First-principles data

formula	symmetry	case	method	remark	result
copper	Fm-3m	adsorbed atomic F on the (100) surface, surface: vicinal (9 -1 1) (no reconstruction), step-edge direction: [011], terrace width: 11.4 Å, coverage: 1 F per 7.6 Å of step	r²SCAN+rVV10 on rescaled PBEsol geometries	not checked against measurements	binding energy to the step (from its best terrace site to its best step site, positive if it gathers at steps) 0.25 eV; change in the step energy per length (on moving the F from the terrace to the step) -33 meV/Å; log10 of the ratio of its best step site's occupancy to its best terrace site's (dilute Boltzmann estimate at 25 °C) 4.2; log10 of the ratio of its best step site's occupancy to its best terrace site's (dilute Boltzmann estimate at 200 °C) 2.6; log10 of the ratio of its best step site's occupancy to its best terrace site's (dilute Boltzmann estimate at 400 °C) 1.9
ruthenium	P6_3/mmc	adsorbed atomic N on the (0001) surface, unreconstructed vicinal (01-19) surface, close-packed A-type step (square microfacet), alternating A and B steps, average terrace width 10.5 Å, one N per 8.1 Å of step length	r²SCAN+rVV10 on rescaled PBEsol geometries	not checked against measurements	binding energy to the step (from its best terrace site to its best step site, positive if it gathers at steps) 0.06 eV; change in the step energy per length (on moving the N from the terrace to the step) -7 meV/Å; log10 of the ratio of its best step site's occupancy to its best terrace site's (dilute Boltzmann estimate at 25 °C) 1.0; log10 of the ratio of its best step site's occupancy to its best terrace site's (dilute Boltzmann estimate at 200 °C) 0.6; log10 of the ratio of its best step site's occupancy to its best terrace site's (dilute Boltzmann estimate at 400 °C) 0.4